DFT results

| Compound | Space group | Case | Functional | Remark | Average DOS within approximately ±0.4 eV of the Fermi level [states/eV per atom] |
|---|---|---|---|---|---|
| B2 AlIr | Pm-3m, #221 | neutral Al vacancy, 32 atoms per supercell | LAK | doubtful | 0.114 |